Computed values

Q: What does DFT-r2SCAN give for an In atom (bonded to 5 O; 3.89 Å from the defect) at an O vacancy holding two H (charge 0; as two H on metals; the missing O was bonded to 2 In, 1 Ga and 1 Zn; nearest metals Zn at 1.7 Å, Ga at 2.0 Å, In at 2.8 Å, In at 2.8 Å and In at 3.2 Å) in amorphous oxide with a metal composition of In:Ga:Zn = 3:2:1 (remark: not checked against measurements; a learned potential made the glass; includes a lasting rearrangement of the glass; with the core hole its sign may differ)?
A: The initial-state In 1s binding-energy shift (relative to its element's mean in the defect-free film) is -0.08 eV and the initial-state In 1s binding-energy shift (relative to the same atom without the defect) is -0.09 eV.

Task: estimate the HSE06 on r2SCAN+rVV10 geometries result for tetragonal (P42/nmc) Hf0.5Zr0.5O2 with Ga on 9.38% of the cation sites and V on 9.38% of the cation sites (stress-free, one quasi-random Hf13Zr13Ga3V3O64 cell) (remark: the same calculation in r2SCAN+rVV10 missed its lab check; the tetragonal cell is distorted, and is tetragonal only on average).
Answer: energy relative to the polar Pca21 phase -45.5 meV per formula unit

Q: What does DFT-HSE06 give for the La-H pair (La_{Hf}–H_{i}) in HZO [Pc] (polar orthorhombic phase, Hf and Zr in alternate (001) planes, charge -1, spin 1/2, about C1 symmetry, nucleus: Hf with 7 O at 2.07 to 2.20 Å, 3.39 Å from the atom with the most spin) (remark: hardly checked against measurements for such a metal; this charge is never the stable one; the isotropic part lacks core polarization)?
A: The principal ¹⁷⁷Hf hyperfine value (smallest in size) is -2.29 MHz, the principal ¹⁷⁷Hf hyperfine value (middle in size) is -6.73 MHz and the principal ¹⁷⁷Hf hyperfine value (largest in size) is -7.65 MHz.

Q: What does CCSD(T)//ωB97X-D3(BJ) give for the gas-phase dissociative ionization e⁻ + Al(iPr)3 → Al(iPr)2 + iPr⁺ + 2 e⁻ (remark: not checked against measurements)?
A: The thermochemical threshold energy at 0 K is 10.47 eV.

Task: estimate the DFT-HSE06 result for an O atom (bonded to 2 Si at 1.62 to 1.64 Å with an angle of 153°; 1.9 Å from the defect's centre; 1.0 Å into the amorphous SiO2 from the interface) at a Si vacancy (charge -1; spin moment 1 μB; 0.9 Å into the Si from the interface) in a stack of Si(111)–SiO2 interface (remark: one small model of the interface; the carrier is trapped on other atoms nearby).
Answer: intrinsic-atomic-orbital (IAO) charge of O (ground state) -0.91 e

Q: What does HISS give for a vacancy of Al in zinc-blende AlAs [F-43m] (net spin 3 μB at charge 0 and 2 μB at charge -1) (remark: the spin is unsure; such values missed their lab check)?
A: The emission width at 0 K (hole capture at charge -1) is 0.16 eV.

Q: What does DFT-PBEsol give for O diffusion along the Σ9 (114)[1-10] symmetric tilt grain boundary in fcc Cu (remark: the same calculation in r2SCAN missed its lab check)?
A: The energy of the substitutional O above the most stable state of O there is 0.60 eV and the energy of the interstitial O above the most stable state of O there is 0.00 eV.

Q: What does r2SCAN+rVV10 give for one Ti atom on free-standing monolayer 1H-MoS2 with one S vacancy in the upper face, at 2% biaxial tension (where it lands from above, in a periodic sheet of 80 atoms)?
A: The highest filled level relative to the vacuum (on the atom's side) is -5.58 eV and the lowest empty level relative to the vacuum (on the atom's side) is -4.45 eV.

Task: estimate the RPBE//rev-vdW-DF2 result for the reaction RhCp(CO)2* → Rh(cyclo[CCHCHCHCH])(CO)2* + H* on Rh(211) precovered with 7.9 O per nm² (supercell area of 1.78 nm²) (remark: the layer rearranges into a higher form than its reference, and a lower one may exist).
Answer: energy of the transition state relative to the gas-phase reactant 1.44 eV

Task: estimate the r2SCAN + harmonic transition-state theory result for a Ge dangling bond (backed by three O) near the interface of nitrided GeO2 on Ge(001) (5.1 Å into the amorphous GeO2 from interface 1, total charge 0, reaction: Ge• + HCl → Ge-Cl + H) (remark: one path at one site in one model; the released atom ends up bonded, not free; only H's modes are counted; no tunnelling; not checked against measurements).
Answer: kinetic isotope effect on the forward rate, hydrogen over deuterium (at 125 °C) 3.8, kinetic isotope effect on the forward rate, hydrogen over deuterium (at 400 °C) 2.2, kinetic isotope effect on the reverse rate, hydrogen over deuterium (at 125 °C) 3.5 and kinetic isotope effect on the reverse rate, hydrogen over deuterium (at 400 °C) 2.1

Task: estimate the PBEsol ΔSCF on r2SCAN+rVV10 geometries result for a surface N atom (bonded to 3 Al, and to Si of the adsorbate; 0.2 Å above the adsorbate-free surface's top heavy atom) beside reacted SiHCl3 (split into Cl2HSi (on Al and N) and Cl (on Al)) on pristine AlN (10-10) facet (adsorbate coverage of 1.08 per nm²) (remark: its lab check passed, but had no case like this; other products may be lower).
Answer: core-level N 1s binding energy (from the vacuum level of the adsorbate-free surface, calibrated to one measured line) 402.65 eV and core-level N 1s binding-energy shift (relative to the substrate's own line) 1.30 eV

Q: What does harmonic transition-state theory on rev-vdW-DF2 give for CH3CHCH2* dissociating to CH3CHCH* + H* on Al/Cu-terminated η2-CuAl(001) (b < c < a) (remark: this method missed its lab check on barriers)?
A: The log10 of the forward rate constant in s⁻¹ (200 °C) is 1.5, the log10 of the forward rate constant in s⁻¹ (300 °C) is 3.6, the log10 of the forward rate constant in s⁻¹ (400 °C) is 5.1, the log10 of the backward rate constant in s⁻¹ (300 °C, per site at unit coverages) is 8.1 and the log10 of the reaction probability per collision from the gas (300 °C) is -3.2.